Computed values

## ZrLi2Na2S3O [No. 8]
DFT-HSE06 results
mean distance from O to its 3 nearest neighbours: 2.036 Å
mean distance from S to its 3 nearest neighbours: 2.452 Å

## Cu2Ir2SO5 [No. 8]
DFT-r2SCAN results
mean distance from O to its 3 nearest neighbours: 1.997 Å
mean distance from S to its 3 nearest neighbours: 2.200 Å

## CoMn2S3O3 [No. 8]
r2SCAN+rVV10 results
mean distance from O to its 3 nearest neighbours: 1.945 Å
mean distance from S to its 3 nearest neighbours: 2.265 Å